Calculated properties

With r2SCAN, we obtain for vacancy-mediated migration of Re in HfC [#225] (substitutional on the Hf site, paired with V_Hf) a QTAIM (Bader) net atomic charge of Re at the saddle point of 0.54 e, a m_Re at the TS of 0 Bohr magnetons, a defect relaxation volume in the saddle-point configuration of -2.6 Å³ and a nearest rhenium-carbon distance at the transition state of 1.84 angstrom.
With r2SCAN + one-dimensional multiphonon theory with HSE06 coupling, we obtain for a N_O center in θ-Al2O3 [#12] (O site with Al coordination number 3 and average bond distance 1.79 Å, supercell moment 0 μB for charge +1, 1 μB for charge 0) (remark: such values missed their lab check badly, and real capture can be far faster) a hole trapping cross-section at room temperature, direct multiphonon mechanism, trap charge 0 before capture of 1.4e-20 cm².
Calculations on the (v_O–Al_Ge) defect complex in rutile GeO2 (charge 0, spin 1/2, about C2v symmetry, nucleus: O with 3 Ge at 1.88 to 1.90 Å, 1.9 Å from the atom with the most spin, mean of 4 alike) with HSE06 (remark: this charge is never the stable one) yield a PAW-sphere p spin population of the atom of 0.023 electrons.
Calculations on the (v_N–F_O) defect complex in Si2N2O [#36] (charge state -1, C1 symmetry) with RPBE at r2SCAN's lattice yield a F–Si bond length at the defect of 1.701 angstrom.
Calculations on hydrolysis of the Ti–O bond in the TiO2 cluster model Ti(OH)3-OTi(OH)3 by H2O in aqueous solution (no further explicit solvent waters, etchant at 1 M, hydrolysis pathway) with ωB97M-V/C-PCM//B3LYP-D4 (remark: this method missed its lab check; includes the metal's uptake of water; the metal may hold too few waters; forms with a further bridge, which can be much lower, were left out) yield a G_rel of the reactant complex (RC) at 25 °C, with the infinitely separated reactants set to zero of -0.5 kJ mol⁻¹, a Gibbs free energy of activation for Ti–O bond cleavage at 25 °C relative to the separated reactants of 44.3 kJ mol⁻¹ and a ΔG(separated reactants → product complex) at 25 °C of 40.5 kJ mol⁻¹.
With HISS, we obtain for interstitial C near the nitrided SiO2/4H-SiC(11-20) interface (in SiO2 (amorphous), d = 5.3 Å from interface 2, bonded neighbours 1 O + 1 Si and 1 O + 2 Si in charge states +2 and -1, respectively) (remark: one site in one model; one charge is only metastable; includes a wider rearrangement of the stack; the same calculation in HSE06 missed its lab check) an E(0/-1) − EV in terms of the 4H-SiC valence band edge of 3.74 eV.
Calculations on an O atom (bonded to 3 Hf at 2.04 to 2.23 Å; 4.4 Å from the defect's centre; 6.6 Å into the amorphous HfO2 from the interface) at an O vacancy (charge +2; 5.2 Å into the amorphous HfO2 from the interface) in a stack of a-HfO2/1L-WS2 heterostructure with r2SCAN ΔSCF on HSE06+D3(BJ) geometries (remark: atoms' shifts narrowly missed their lab check; one small model of the interface; includes a wider rearrangement of the stack) yield an O 1s core-level shift with respect to the mean binding energy in the interior of a-HfO2 without the defect of 0.32 eV.
With rev-vdW-DF2//r2SCAN+rVV10, we obtain for a neutral Se atom on As's site in bare (111)B face of GaAs reconstructed with 2×2 periodicity (1.66 nm² surface cell) (remark: r2SCAN+rVV10 missed its lab check; the dopant has lost some of that site's bonds) an energy of the substituent replacing an adatom relative to layer 5 (negative if favourable) of 0.20 eV.
Calculations on N atoms randomly occupying interstitial sites in AlIr [#221] (concentration of 2.8 per 100 lattice sites, starting from the MLIP-selected site) with r2SCAN on PBEsol geometries (remark: the interstitials may not be on their most stable site; many interstitials left their starting site) yield a change in energy per interstitial if begun instead on the site that a DFT search chose of -0.04 eV.
Calculations on the (v_Zn–Ag_Zn) defect complex in wurtzite ZnO (lowest-energy structure taken separately for each charge) with DD-r2SCAN (remark: not checked against measurements) yield a transition level ε(−2/−1) measured from the VBM of 1.53 eV, a dε(-1/-2)/dP, referenced to the VBM of 26 meV/GPa and a pressure coefficient of EC − ε(-1/-2) of -10 meV/GPa.
With HSE06 on r2SCAN geometries, we obtain for an O atom (bonded to 1 In, 1 Ga and 2 Zn at 1.86 to 2.40 Å) in amorphous In-Ga-Zn oxide (In:Ga:Zn = 1:1:4) (defect-free, quenched sample 6) (remark: such values missed their lab check; a learned potential made the glass) a ¹⁷O NMR quadrupolar coupling parameter C_Q of -3.45 MHz.
With r2SCAN-D4//ωB97X-D3(BJ), we obtain for the gas-phase abstraction pathway from NiCl2 + GeH3 to NiCl + GeH3Cl (remark: the same calculation in ωB97M-V missed its lab check on activation energies) a transition-state enthalpy at 298 K relative to the separated reactants, doublet path, step 1 of 2 of -156.3 kJ mol⁻¹.
Calculations on an Al atom (in CH4AlO; bonded to O and C, and to 2 O of the surface) of the adsorbed product of the step O-AlMe2* + H2O → O-AlMe(OH)* + CH4 (earlier: AlMe3 monomer binds at O-H and loses Me as CH4) on hydroxylated hexagonal La2O3(0001), with 10.0 OH per nm² (coverage 0.83 per nm²) with PBEsol ΔSCF on r2SCAN+rVV10 geometries (remark: its lab check passed, but had no case like this; one of several forms of this termination; the surface is metastable, as it has a lower form; its calibration, in a metal, may not carry over; the product may have lower forms; a little less sure, as it converged slowly) yield an Al 2p3/2 BE (vs. E_vac of the adsorbate-free surface, one-point calibration to experiment) of 76.87 eV.
Calculations on HfSi2 [#63] (C49 (axes c < a < b), relaxed uniaxial tension in the [100] direction) with RPBE (remark: past the first instability in r2SCAN) yield a Cauchy stress at 12.5% tensile strain of 16.7 GPa, a Cauchy stress at 15% tensile strain of 18.6 GPa, a Cauchy stress at 17.5% tensile strain of 19.9 GPa, a Cauchy stress at 20% tensile strain of 20.8 GPa, a Cauchy stress at 21% tensile strain of 20.9 GPa and a Cauchy stress at 22.5% tensile strain of 20.7 GPa.
With r2SCAN+rVV10 on rev-vdW-DF2 geometries, we obtain for an ordered monolayer of the carboxylic acid C12H25NO2 (R-COOH → RCOO* + ½ H2, R = 11-aminoundecyl) on unfunctionalized NiAl(110) (packing density 3.46 molecules/nm², 2 per supercell) (remark: not checked against measurements) a reaction energy per molecule relative to the uncoated surface and gas-phase molecules (negative = favorable) of -2.37 eV and a substrate work function before coating of 4.86 eV.
Calculations on an ordered monolayer of the phosphonic acid C18H39O3P (R-PO(OH)2 → RPO3* + H2, R = octadecyl) on adsorbate-free Ir(111) surface (packing density 4.49 molecules/nm², 2 per supercell) with r2SCAN+rVV10 on rev-vdW-DF2 geometries (remark: not checked against measurements) yield a substrate work function before coating of 5.64 eV.
With r2SCAN with HSE06 band edges, we obtain for an Au_Hf center in zircon-type HfSiO4 (remark: spin-orbit coupling matters here, and is left out; less sure for a partly filled d or f shell; a charge may not be stable; the carriers may be the host's own; the host's gap may be too narrow) a transition level ε(+1/+3) measured from the VBM of 0.15 eV and a transition level ε(+1/+3) measured down from the CBM of 7.09 eV.
Calculations on one C atom captured by the N monovacancy in TaN [#189] (C adjacent to 5 Ta) with r2SCAN (remark: not checked against measurements; the lowest interstitial has a host atom off its site, which may take a high barrier to reach; in the undisturbed crystal it would dissolve less, bind to vacancies much more strongly and perhaps move faster) yield a binding energy of interstitial carbon to the vacancy excluding ZPE (positive for attraction) of 4.44 eV and an interstitial C–vacancy binding energy including zero-point energy (positive = attractive) of 4.44 eV.
With RPBE, we obtain for isolated Zn(ads) at step B (triangular microfacet) of Au(111) (remark: the same calculation in r2SCAN+rVV10 missed its lab check on metal adatoms) an adsorption energy at the step foot, relative to the free atom (negative = bound) of -1.038 eV.
With PBE0-D3(BJ)//ωB97X-D3(BJ), we obtain for the gas-phase oxidative addition of HF to Rh(CH2CHCH2)(CO)2 to form RhH(CH2CHCH2)F(CO)2 (remark: the same calculation in ωB97M-V missed its lab check on transition metals' reaction enthalpies; the path may end in a higher isomer of the product) a heat of reaction ΔH at 298 K of 57.2 kJ mol⁻¹.
With LAK on r2SCAN geometries, we obtain for substitutional Si_(1−x)O_x (Fd-3m, x = 3.12%, [O] = 1.5×10²¹ cm⁻³) (neutral dopants in a periodic supercell, undoped r2SCAN lattice parameters, C2v site symmetry, without SOC) (remark: not checked against measurements; the host is distorted throughout the cell) a theoretical average position of the impurity-derived gap band with respect to the valence band top of 0.98 eV, a theoretical lower edge of the impurity band (IB) in the bandgap relative to EV of 0.78 eV, a theoretical E_top − E_VBM for the impurity band in the gap of 1.32 eV, a filling fraction of the dopant-induced band in the gap of 0.0 %, a projection of the in-gap impurity band onto the O atom of 2 % and a contribution of the atoms neighboring O to the in-gap impurity band of 50 %.
With LAK on r2SCAN geometries, we obtain for α-Ga2O3 (R-3c) with Nb on 1.56% of the Ga sites (6.5×10²⁰ cm⁻³) (periodic array of neutral dopants, at the undoped r2SCAN lattice, no spin-orbit coupling) (remark: not checked against measurements; dopant states pin the Fermi level, so the carrier count is an estimate) a zone-folding-corrected conduction-band group velocity relative to the undoped band's, at the Fermi level that one electron per dopant would give of 0.99, an unfolded conduction band (CB) weight at the Fermi level for an electron density equal to the dopant density of 98 %, a fraction of conduction-band weight on niobium at the level one electron per dopant would fill to of 0.4 % and a fraction of the conduction band on the replaced host atom prior to doping, at the filling level for one electron per dopant of 0.9 %.
Calculations on an O atom (bonded to 3 In; 2.66 Å from the defect) at an O vacancy (charge +2; the missing O was bonded to 4 In; nearest metals In at 2.3 Å, In at 2.4 Å, In at 2.5 Å, In at 2.8 Å and In at 3.0 Å) in a-InGaO (In:Ga = 2:1) with r2SCAN (remark: not checked against measurements; a learned potential made the glass; without the cell's charged background, about 0.2 eV higher per unit of positive charge; with the core hole its sign may differ) yield an O 1s binding energy shift in the initial-state approximation, relative to the O mean in the pristine film of 0.04 eV and an initial-state ΔBE(O 1s) vs. the same atom without the defect of 0.25 eV.
Calculations on an In dangling-bond defect (two In–As back bonds, one In–O) in the interfacial region of Al2O3 on In-terminated InAs(001) (0.7 Å into the InAs from interface 2, the lower cation-terminated (001) face of InAs against Al2O3, total charge 0, reaction: In• + H2O → In-OH + H) with HISS (remark: one path at one site in one model; the released atom ends up bonded, not free; an end point may not be fully relaxed; not checked against measurements) yield a transition-state energy relative to the isolated neutral dangling bond and gas-phase H2O of 1.91 eV.
Calculations on the band of the symmetric C-H stretch of CH3 bonded to Si (3 modes per cell) at the reacting site after the step N-H* + SiMe3(NMe2) → N-SiMe3* + HNMe2 on amorphous Si3N4 with surface NH2 (4.3 nm⁻²) and NH (4.3 nm⁻²) (cell area 1.2 nm²) with r2SCAN+rVV10 (remark: such values missed their lab check in r2SCAN+rVV10; one small patch, and a learned potential made the glass; the product may have lower forms) yield a mean harmonic wavenumber weighted by IR intensity of 2998 cm⁻¹, a 0→1 transition wavenumber (Morse oscillator estimate) of 2869 cm⁻¹ and a harmonic frequency with H replaced by D of 2153 cm⁻¹.
Calculations on interstitial Y in amorphous Cu50Zr50 (geometry-optimized from the largest cavities, site average) with r2SCAN (remark: a learned potential made the glass) yield a q_Bader(Y) at the energy minimum of 1.36 e, a V_Bader(Y) at the energy minimum of 16.2 Å³, an Y magmom, relaxed site of 0 Bohr magnetons and a shortest interatomic distance from Y after relaxation of 2.73 angstrom.
With LAK on r2SCAN geometries, we obtain for AlSb (F-43m) with O replacing 1.56% of the Sb atoms (2.7×10²⁰ cm⁻³) (neutral-dopant supercell, cell held at the pristine r2SCAN+rVV10 lattice, point symmetry 3m at the site, spin-orbit coupling omitted) (remark: not checked against measurements) a theoretical mean energy of the minority-spin in-gap impurity band above the valence band maximum of 1.13 eV, a theoretical lowest energy of the in-gap impurity band in the minority-spin channel with respect to the valence band edge of 0.77 eV, a theoretical energy from the top of the valence band to the top of the minority-spin impurity band within the bandgap of 1.28 eV, a fractional occupancy of the in-gap impurity band in the minority-spin channel of 0.0 %, an O contribution to the minority-spin impurity band in the band gap of 8 % and a contribution from the neighbours of O to the impurity band in the band gap (minority spin) of 24 %.
With r2SCAN, we obtain for a Ge dangling bond (backed by two Ge and one Si) with added SH near the interface of SiO2 on relaxed Si0.25Ge0.75(001) (0.5 Å from interface 2 on the Si0.25Ge0.75 side) (remark: one site in one model; the site was built around H, so may be tight; a lower structure may be missing; its depth differs with its charge; not checked against measurements) a passivation reaction energy (negative if exothermic) exchanging atoms with orthorhombic S8 and H2 molecules (Fermi level at mid-gap of Si0.25Ge0.75) of -0.63 eV and a ΔE_pass for H2S → 1/2 H2 passivation (exothermic < 0), EF at midgap of Si0.25Ge0.75 of -0.35 eV.
With r2SCAN+rVV10, we obtain for an N atom (in C9H17HfN2; bonded to 2 C and Hf; N-C 1.45 to 1.46 Å, N-Hf 2.04 Å) of reacted HfCp(NMe2)3 (split into C9H17HfN2 (on O) and C2H6N (on Sn)) on SnO2(110) (rutile, clean surface) (adsorbate coverage of 0.78 per nm²) (remark: other products may be lower) a height relative to the topmost heavy atom of the surface before adsorption of 3.3 angstrom.
With HSE06 ΔSCF on r2SCAN geometries, we obtain for an O atom (of a hydroxyl; neighbours Zn at 1.92 Å (which has 4 O), Zn at 2.04 Å (4 O), In at 2.35 Å (6 O); H at 1.000 Å; 1.0 Å from the defect) at interstitial H (charge -1; as a hydroxyl; nearest metals Zn at 2.3 Å, Zn at 2.4 Å, In at 2.8 Å, Zn at 3.0 Å and In at 3.0 Å) in amorphous In-Zn oxide (In:Zn = 1:2) (remark: a learned potential made the glass; it may ionize in a larger cell; metals trap two of the electrons, and in HSE06 such forms are almost never as stable as charge +1; without the cell's charged background, about 0.2 eV higher per unit of positive charge) an O 1s binding energy relative to the average for oxygen in the defect-free film of 1.36 eV.
Calculations on Au on Si's site in 3C-SiC [F-43m] (net spin 2 μB at charge +1 and 3 μB at charge 0) with r2SCAN (remark: from an extrapolated curve; such barriers missed their lab check, and real ones can be far lower) yield a classical barrier to hole trapping by the defect in charge state 0, from configuration-coordinate curves of 0.04 eV.
Calculations on an O atom (bonded to 2 Ga and 1 Zn; 2.68 Å from the defect) at an O vacancy holding one H (charge -1; as H on metal; the missing O was bonded to 1 Ga and 3 Zn; nearest metals Ga at 1.7 Å, Zn at 1.9 Å, Zn at 2.1 Å, Zn at 2.3 Å and Ga at 3.5 Å) in a-GaZnO (Ga:Zn = 1:2) with r2SCAN (remark: such values missed their lab check; a learned potential made the glass; metals trap two of the electrons, and in HSE06 such forms are almost never as stable as charge +1) yield a ¹⁷O NMR quadrupolar coupling parameter C_Q of 5.37 MHz and a quadrupole asymmetry parameter η of 0.70.